[LDA] MgSn3O4, neutral Mg vacancy (V(Mg)) in a sheet, supercell size: 32 atoms, reference: pure elements (remark: doubtful: it includes the strain energy of another functional's geometry): defect formation energy = 5.23 eV
[PET-OMat-S (machine-learned potential)] BaSr3Pd (I4mm), neutral Ba self-interstitial (Ba(i)), supercell size: 25 atoms, reference: pure elements: defect formation energy = 1.34 eV
[r²SCAN+D3(BJ)-ATM] La2PoH4 (R-3m), neutral La vacancy (V(La)), supercell size: 49 atoms, reference: pure elements: defect formation energy = 7.60 eV
[optB88-vdW] Ga4Al4N7P (Cm), neutral P on the Ga site (P(Ga)) (site 3 of 4), supercell size: 32 atoms, reference: pure elements (remark: doubtful: it includes the strain energy of another functional's geometry): defect formation energy = 3.38 eV
[rMS-RPBEl] CdZnS2 (Pmm2), neutral Cd vacancy (V(Cd)) (site 1 of 2), supercell size: 24 atoms, reference: pure elements (remark: doubtful: it includes the strain energy of another functional's geometry): defect formation energy = 3.64 eV
[PET-OMat-S (machine-learned potential)] WMoSn (I4/mmm), neutral Sn vacancy (V(Sn)), supercell size: 30 atoms, reference: pure elements: defect formation energy = 1.75 eV
[HSE] HfZr2N2O3 (Cm), neutral N vacancy (V(N)) (site 3 of 4), supercell size: 32 atoms, reference: pure elements (remark: doubtful: it includes the strain energy of another functional's geometry): defect formation energy = 4.70 eV
[r²SCAN] Hf2ZrS4Se2, neutral Zr vacancy (V(Zr)) in a sheet, supercell size: 36 atoms, reference: pure elements: defect formation energy = 8.37 eV